HSE06 on r2SCAN+rVV10 geometries predicts that a free-standing (011) film of 6 cation layers cut from polar orthorhombic (Pca21) ZrO2 (polar axis c, bare) (remark: not checked against measurements; it may have no barrier to the lower form; only metastable) has a vacuum level of the positively polarized surface relative to the negatively polarized surface of -1.17 eV.
HSE06 on r2SCAN+rVV10 geometries gives a free-standing (101) film of 4 cation layers cut from polar orthorhombic (Pca21) Hf0.5Zr0.5O2 (polar axis c, Hf and Zr in alternate planes, with 1 × (OH⁻ added on the positive face and H⁺ added on the negative face) per 37 Å² cell) (remark: not checked against measurements; sensitive to the arrangement of H) a vacuum level of the positively polarized surface relative to the negatively polarized surface of -0.14 eV.